Calculated properties

Formula & System & Functional & Remark & Result \\
\hline
near-interface H_i at the GaN(0001)/Al$_{2}$O$_{3}$ interface & 3.7 Å into amorphous Al$_{2}$O$_{3}$ from interface 1, Ga face (0001) of GaN against Al$_{2}$O$_{3}$, bonded to 1 O at charge +1 and to 2 Al at charge -1 & HSE06 & one site in one model & net spin moment (charge state -1) 0.00 μB; length of the H atom's shortest bond, to Al (charge state -1) 1.609 Å; intrinsic atomic orbital (IAO) charge of the H atom (charge state -1) -0.28 e \\
interstitial O near the Si(110)/SiO$_{2}$ interface & 0.7 Å into the Si from interface 1, bonded to 2 Si at charge 0 & HSE06 & one site in one model & net spin moment (charge state 0) 0.00 μB; length of the O atom's shortest bond, to Si (charge state 0) 1.606 Å; intrinsic atomic orbital (IAO) charge of the O atom (charge state 0) -0.91 e \\
an N dangling bond (backed by two Ga and one Al) near the interface of Al2O3 on Al0.25Ga0.75N(0001) & 1.3 Å into the Al0.25Ga0.75N from interface 2, the N face, (000-1), of Al0.25Ga0.75N against Al2O3 & HSE06 & one site in one model & net spin moment (charge state -1) 0.00 μB; length of the N atom's shortest bond, to Al (charge state -1) 1.809 Å; intrinsic atomic orbital (IAO) charge of the N atom (charge state -1) -0.99 e \\
an N dangling bond (backed by two Si) near the interface of nitrided SiO2 on Si0.75Ge0.25(110) strained to Si & 0.2 Å into the Si0.75Ge0.25 from interface 2 & HSE06 & one site in one model; the defect moves or rebonds away from this site & net spin moment (charge state +1) 0.00 μB; length of the N atom's shortest bond, to Si (charge state +1) 1.689 Å; intrinsic atomic orbital (IAO) charge of the N atom (charge state +1) -1.06 e \\
a Si dangling bond (backed by three C) with added F near the interface of SiO2 on the polar faces of 4H-SiC & 0.8 Å into the 4H-SiC from interface 1, the Si face, (0001), of 4H-SiC against SiO2 & HSE06 & one site in one model & net spin moment (charge state 0) 0.00 μB; length of the F atom's shortest bond, to Si (charge state 0) 1.59 Å; intrinsic atomic orbital (IAO) charge of the F atom (charge state 0) -0.52 e \\
O_i point defect near the interface of a-HfO$_{2}$ on a-In$_{3}$GaZn$_{2}$O$_{8}$ & distance to interface 1 = 5.9 Å, in a-HfO$_{2}$, local coordination 2 Hf + 1 O at q = +2, 3 Hf at q = -2 & HSE06 & one site in one model & net spin moment (charge state +1) 1 μB; length of the O atom's shortest bond, to Hf (charge state +1) 2.096 Å; intrinsic atomic orbital (IAO) charge of the O atom (charge state +1) -0.65 e; largest Hirshfeld spin of one atom, on O (charge state +1) 0.55 μB \\
freestanding monolayer h-BN with C substituted at the B site & - & HSE06 & such sites, shapes and spins missed their lab check & net spin moment (charge +1) 0.0 μB; distance from the C atom to its nearest neighbour, N (charge +1) 1.36 Å; Bader charge of the C atom (charge +1) 1.52 e; net spin moment (charge 0) 1 μB; distance from the C atom to its nearest neighbour, N (charge 0) 1.41 Å; Bader charge of the C atom (charge 0) 1.16 e \\
Sb_S in free-standing monolayer 2H-WS$_{2}$ & - & HSE06 & such sites, shapes and spins missed their lab check & net spin moment (charge -1) 0.0 μB; distance from the Sb atom to its nearest neighbour, W (charge -1) 2.74 Å; Bader charge of the Sb atom (charge -1) 0.05 e \\
O vacancy near the interface of orthorhombic Hf$_{0.5}$Zr$_{0.5}$O$_{2}$(100) on amorphous SiO$_{2}$ & at a depth of 4.6 Å in amorphous SiO$_{2}$ from interface 2, 2-fold coordinated by Si & HSE06 & one site in one model & net spin moment (charge state 0) 0.00 μB; shortest distance across the vacancy, Si-Si (charge state 0) 2.46 Å \\
Co_S in free-standing monolayer 2H-MoS$_{2}$ & - & HSE06 & such sites, shapes and spins missed their lab check & net spin moment (charge +1) 2 μB; distance from the Co atom to its nearest neighbour, Mo (charge +1) 2.63 Å; Bader charge of the Co atom (charge +1) 0.37 e; distance from the Co atom to its nearest neighbour, Mo (charge 0) 2.56 Å; Bader charge of the Co atom (charge 0) 0.36 e; net spin moment (charge -1) 4 μB \\
near-interface In_Al in an a-Al$_{2}$O$_{3}$/a-InGaZnO$_{4}$ stack & at a depth of 0.2 Å in amorphous InGaZnO$_{4}$ from interface 1, 5-fold coordinated by O & HSE06 & one site in one model & net spin moment (charge state +2) 0.00 μB; length of the In atom's shortest bond, to O (charge state +2) 1.988 Å; intrinsic atomic orbital (IAO) charge of the In atom (charge state +2) 1.28 e \\
near-interface oxygen vacancy in a-Al$_{2}$O$_{3}$/a-InGa$_{3}$Zn$_{2}$O$_{8}$ & a-Al$_{2}$O$_{3}$ side, 0.4 Å from interface 2, local coordination 2 Al + 1 Ga + 1 In & HSE06 & one site in one model & net spin moment (charge state +2) 0.00 μB; shortest distance across the vacancy, Ga-In (charge state +2) 3.49 Å \\
V_O–2H complex near the interface of a-HfO$_{2}$ on a-InGaZn$_{4}$O$_{7}$ & 0.2 Å deep in a-HfO$_{2}$, measured from interface 1 & HSE06 & one site in one model & net spin moment (charge state +2) 0.00 μB \\
C at the Se site of monolayer SnSe in its puckered, phosphorene-type phase (free-standing) & - & HSE06 & such sites, shapes and spins missed their lab check & net spin moment (charge +2) 0.0 μB; distance from the C atom to its nearest neighbour, Se (charge +2) 1.97 Å; Bader charge of the C atom (charge +2) -1.27 e; net spin moment (charge +1) 1 μB; distance from the C atom to its nearest neighbour, Se (charge +1) 1.93 Å; Bader charge of the C atom (charge +1) -1.23 e \\
H_i near the m-HfO$_{2}$(001)/a-SiO$_{2}$ interface & 1.5 Å deep in the amorphous SiO$_{2}$ measured from interface #1, number of bonds: 1 to O for charge +1 e, 1 to Hf and 1 to Si for charge -1 e & HSE06 & one site in one model & net spin moment (charge state +1) 0.00 μB; length of the H atom's shortest bond, to O (charge state +1) 0.962 Å; intrinsic atomic orbital (IAO) charge of the H atom (charge state +1) 0.42 e \\
N vacancy with added H near the interface of pseudomorphic Al0.25Ga0.75N on GaN(0001) & Ga-face GaN(0001)/Al$_{0.25}$Ga$_{0.75}$N, interface no. 1, 1.6 Å on the GaN side & HSE06 & one site in one model & net spin moment (charge state 0) 0.00 μB; length of the H atom's shortest bond, to Ga (charge state 0) 1.673 Å; intrinsic atomic orbital (IAO) charge of the H atom (charge state 0) -0.18 e \\
O interstitial near the interfaces of HfO$_{2}$ on SiO$_{2}$ on Si(001) & 6.5 Å into the Si from interface 1, the upper (001) face of Si against SiO2, bonded to 2 Si at charge 0 & HSE06 & one site in one model & net spin moment (charge state 0) 0.00 μB; length of the O atom's shortest bond, to Si (charge state 0) 1.611 Å; intrinsic atomic orbital (IAO) charge of the O atom (charge state 0) -0.92 e \\
a Si vacancy near the interface of Si4O5N2 on Si(001) & 8.9 Å into the Si from interface 2, at a site bonded to 4 Si & HSE06 & one site in one model & net spin moment (charge state -1) 1 μB; shortest distance across the vacancy, Si-Si (charge state -1) 2.75 Å; largest Hirshfeld spin of one atom, on Si (charge state -1) 0.26 μB \\
N vacancy near the interface of Si$_{3}$N$_{4}$ on the polar faces of GaN & 3.9 Å deep in GaN from interface 1, the Ga-polar (0001) face of GaN in contact with Si$_{3}$N$_{4}$, 4-fold Ga coordinated & HSE06 & one site in one model & net spin moment (charge state +2) 1 μB; shortest distance across the vacancy, Ga-Ga (charge state +2) 3.43 Å; largest Hirshfeld spin of one atom, on Ga (charge state +2) 0.16 μB \\
P on S's site in free-standing monolayer GaS & - & HSE06 & such sites, shapes and spins missed their lab check & net spin moment (charge +1) 0.0 μB; distance from the P atom to its nearest neighbour, Ga (charge +1) 2.29 Å; Bader charge of the P atom (charge +1) -0.65 e; net spin moment (charge 0) 1 μB; distance from the P atom to its nearest neighbour, Ga (charge 0) 2.32 Å; Bader charge of the P atom (charge 0) -0.71 e \\
Cl_Se point defect in suspended monolayer 1T-PtSe$_{2}$ & - & HSE06 & such sites, shapes and spins missed their lab check & net spin moment (charge +1) 0.0 μB; distance from the Cl atom to its nearest neighbour, Pt (charge +1) 2.53 Å; Bader charge of the Cl atom (charge +1) -0.38 e; net spin moment (charge 0) 1 μB; distance from the Cl atom to its nearest neighbour, Pt (charge 0) 2.46 Å; Bader charge of the Cl atom (charge 0) -0.41 e \\
missing O atom with N added, near the boundary of amorphous HfO$_{2}$ on amorphous InGa$_{3}$Zn$_{2}$O$_{8}$ & 0.2 Å deep in a-HfO$_{2}$, measured from interface 1 & HSE06 & one site in one model & net spin moment (charge state 0) 1 μB; length of the N atom's shortest bond, to Zn (charge state 0) 1.95 Å; intrinsic atomic orbital (IAO) charge of the N atom (charge state 0) -0.87 e; largest Hirshfeld spin of one atom, on N (charge state 0) 0.74 μB \\
hydrogen interstitial (H_i) in the vicinity of the Al$_{2}$O$_{3}$–4H-SiC(0001) interface & 3.7 Å into the amorphous Al2O3 from interface 1, the Si face, (0001), of 4H-SiC against Al2O3, bonded to 1 O at charge +1, bonded to 2 Al at charge -1 & HSE06 & one site in one model; its depth differs with its charge & net spin moment (charge state +1) 0.00 μB; length of the H atom's shortest bond, to O (charge state +1) 0.971 Å; intrinsic atomic orbital (IAO) charge of the H atom (charge state +1) 0.41 e \\
F_Se point defect in a free-standing Cairo-pentagonal PdSe$_{2}$ monolayer & - & HSE06 & such sites, shapes and spins missed their lab check & net spin moment (charge -1) 0.0 μB; distance from the F atom to its nearest neighbour, Pd (charge -1) 2.10 Å; Bader charge of the F atom (charge -1) -0.69 e \\
V_O with added Se near the a-SiO$_{2}$/a-InGaZnO$_{4}$ interface (model 2) & 0.5 Å deep in a-InGaZnO$_{4}$, measured from interface 1 & HSE06 & one site in one model & net spin moment (charge state +1) 1 μB; length of the Se atom's shortest bond, to Si (charge state +1) 2.358 Å; intrinsic atomic orbital (IAO) charge of the Se atom (charge state +1) -0.18 e; largest Hirshfeld spin of one atom, on Se (charge state +1) 0.72 μB \\
interstitial H near the interface of amorphous HfO2 on monolayer WSe2 & 0.3 Å into the monolayer WSe2 from interface 1, bonded to 1 O at charge +1, bonded to 1 Hf at charge -1 & HSE06+D3(BJ) & one site in one model & net spin moment (charge state 0) 1 μB; length of the H atom's shortest bond, to Hf (charge state 0) 2.112 Å; intrinsic atomic orbital (IAO) charge of the H atom (charge state 0) -0.19 e; largest Hirshfeld spin of one atom, on H (charge state 0) 0.20 μB \\
O$_{2}$ group replacing one S atom in a suspended 1T-ZrS$_{2}$ monolayer & - & HSE06 & the same atoms are lower as another defect; such sites, shapes and spins missed their lab check & net spin moment (charge +2) 0.0 μB; net spin moment (charge +1) 1 μB; net spin moment (charge 0) 0.0 μB; net spin moment (charge -2) 0.0 μB \\
V_O–2H complex near the interface of a-Al$_{2}$O$_{3}$ on a-InGaZn$_{4}$O$_{7}$ & 0.2 Å deep in a-Al$_{2}$O$_{3}$, measured from interface 1 & HSE06 & one site in one model & net spin moment (charge state 0) 0.00 μB \\
C_Se + V_Se (same atomic plane) in a free-standing 2H-WSe$_{2}$ ML & - & HSE06 & such sites, shapes and spins missed their lab check & net spin moment (charge -1) 1 μB; distance from the C atom to its nearest neighbour, W (charge -1) 2.01 Å; Bader charge of the C atom (charge -1) -1.14 e; net spin moment (charge -2) 0.0 μB; distance from the C atom to its nearest neighbour, W (charge -2) 1.96 Å; Bader charge of the C atom (charge -2) -1.20 e \\
vacant oxygen site near the boundary between amorphous SiO$_{2}$ and the ($\bar{2}$01) face of β-phase Ga$_{2}$O$_{3}$ & at a depth of 1.4 Å in amorphous SiO$_{2}$ from interface 1, 2-fold coordinated by Si & HSE06 & one site in one model & net spin moment (charge state +1) 1 μB; shortest distance across the vacancy, Si-Si (charge state +1) 4.68 Å; largest Hirshfeld spin of one atom, on Si (charge state +1) 0.70 μB \\
single Zn impurity atom in glassy SiOₓ with x = 1.5 & q = +2, ensemble mean over amorphous models, lowest-energy site in each & r2SCAN & the glass is a bond-switching model & net spin moment 0 μB \\
Te-site CO substitutional in a freestanding trigonal-prismatic (2H) MoTe$_{2}$ monolayer & - & HSE06 & such sites, shapes and spins missed their lab check & net spin moment (charge +1) 1 μB; net spin moment (charge 0) 0.0 μB; net spin moment (charge -1) 1 μB \\